formula	symmetry	case	theory	remark	result
o-hafnium dioxide	Pca2$_{1}$	point defect $\mathrm{C_{O}}$, on the O site with 4 Hf neighbours at a mean 2.18 Å, net spin 0 μB at charge +4 and 1 μB at charge +3, in a metastable form at charge +4	r2SCAN	it has rearranged away from the named sites; such values missed their lab check	emission FWHM at 0 K for electron capture in charge state +4 0.52 eV
α-cristobalite SiO2(101) with 4.9 single silanols per nm²	-	reaction O-ZrCl(OH)2* + H2O → O-Zr(OH)3* + HCl (co-reactant's ligand exchange; following O-H* + ZrCl4 → O-ZrCl3* + HCl and then O-ZrCl3* + H2O → O-ZrCl2(OH)* + HCl and then O-ZrCl2(OH)* + H2O → O-ZrCl(OH)2* + HCl; the grafted Zr is bonded to one O and one OH of the surface), 1.63 nm² cell	HSE06-D3(BJ)//r2SCAN+rVV10	-	calculated HOMO–LUMO gap of the thin slab before reaction (including surface states) 6.75 eV; E$_{HOMO}$ − E$_{vac}$ of the slab before the reaction step -8.72 eV; energy of the slab's lowest unoccupied state relative to the vacuum level before reaction -1.98 eV; calculated thin-slab band gap including surface states after the reaction and removal of any gaseous product 7.47 eV; vacuum-referenced highest occupied level of the reacted slab once any volatile product has desorbed -8.60 eV; energy of the slab's lowest unoccupied state relative to the vacuum level after reaction and removal of any gas-phase product -1.13 eV